Calculated properties

Formula; Space group; Method; Bulk modulus B_0 [GPa]
Sc6PtTe2; P-62m, no. 189; GGA-PBEsol; 83